Computed values

surface reaction CH$_{3}$CHCH_ads → CH$_{3}$CCH_ads + H_ads on HfN(100), Hf/N termination by rev-vdW-DF2 (remark: this method missed its lab check; the program warned about an electronic state) => activation barrier from the adsorbed reactant 1.02 eV
Cl-terminated Si(111), reaction SiH4(g) + Cl* → H* + SiH3Cl(g) (exchange with a surface group; the two bonds swap partners) at a surface Si atom, slab model with a 1.15 nm² lateral cell by HSE06-D3(BJ)//r2SCAN+rVV10 with a ωB97M-V cluster correction (remark: not checked against measurements) => activation barrier (from the adsorbed state) 2.22 eV, transition-state energy (relative to the separated reactants) 2.06 eV, reverse barrier (from the adsorbed products) 2.35 eV, overall barrier (largest rise from any state to a later one, desorption included) 2.22 eV
a-In–Ga–Zn–O with cation ratio In:Ga:Zn = 1:1:4, O atom (bonded to 1 Ga and 2 Zn; 2.96 Å from the defect) at an O vacancy holding one H (charge -1; as H on metal; the missing O was bonded to 1 Ga and 2 Zn; nearest metals Zn at 1.6 Å, Zn at 1.7 Å, Zn at 2.1 Å, Zn at 2.2 Å and Zn at 3.3 Å) by r²SCAN (remark: not checked against measurements; a learned potential made the glass; it may ionize in a larger cell; metals trap two of the electrons, and in HSE06 such forms are almost never as stable as charge +1; includes a lasting rearrangement of the glass; without the cell's charged background, about 0.2 eV higher per unit of positive charge; with the core hole its sign may differ) => initial-state O 1s binding-energy shift (relative to its element's mean in the defect-free film) -0.44 eV, initial-state O 1s binding-energy shift (relative to the same atom without the defect) 0.15 eV
α-cristobalite SiO$_{2}$(101) with 4.9 Q3 silanols per nm², etch step (*NH)3SiF + HF(g) → (*NH)2SiF2 + *NH2 (HF breaking the Si-N back bond; NH in place of three of the site's O neighbours), periodic surface cell, 1.63 nm² in area by transition-state theory on rev-vdW-DF2//r2SCAN+rVV10 (remark: r2SCAN+rVV10 missed its lab check on barriers) => log10 of the rate of crossing the barrier in s⁻¹ (from the gas at 1 Torr, per free site, 25 °C) -4.8, log10 of the rate of crossing the barrier in s⁻¹ (from the gas at 1 Torr, per free site, 250 °C) -1.8, log10 of the rate of crossing the barrier in s⁻¹ (from the gas at 1 Torr, per free site, 600 °C) -0.2, log10 of the rate constant of crossing the barrier in s⁻¹ (from the adsorbed state, 25 °C) -4.7, log10 of the rate constant of crossing the barrier in s⁻¹ (from the adsorbed state, 250 °C) 2.4, log10 of the rate constant of crossing the barrier in s⁻¹ (from the adsorbed state, 600 °C) 6.1